First-principles data

With DFT-r2SCAN, we obtain for Au on Si's site in beta-Si3N4 (space group P63/m) (net spin 0 μB at charge -1 and 1 μB at charge -2, in a metastable form at charge -2) (remark: the spin is unsure; such values missed their lab check) an emission width at 0 K (electron capture at charge -1) of 0.49 eV and an emission width at 0 K (hole capture at charge -2) of 0.47 eV.
With HISS, we obtain for a Pd substitutional on Hf in monoclinic hafnia (M_tot = 1 μ_B at q = -1, M_tot = 0 μ_B at q = -2, metastable state at q = -2) (remark: a lower electronic state was found; such values missed their lab check) an emission width at 0 K (electron capture at charge -1) of 0.56 eV.
Calculations on a Re substitutional on Si in 4H-silicon carbide (at the k site of Si, total magnetic moment 2 μ_B for q = +1 and 1 μ_B for q = 0) with DFT-HSE06 (remark: such values missed their lab check) yield an emission width at 0 K (electron capture at charge +1) of 0.29 eV and an emission width at 0 K (hole capture at charge 0) of 0.31 eV.
Calculations on interstitial Tc in diamond cubic Si (space group Fd-3m) (net spin 1 μB at charge 0 and 2 μB at charge -1) with DD-r²SCAN (remark: such values missed their lab check) yield an emission width at 0 K (electron capture at charge 0) of 0.05 eV and an emission width at 0 K (hole capture at charge -1) of 0.05 eV.